Calculated properties

crystal, space group, case, functional, ΔH_f [eV/atom]
bismuth telluride iodide, P3m1, "2D sheet, 1L nanosheet", r²SCAN+D3(BJ), -0.45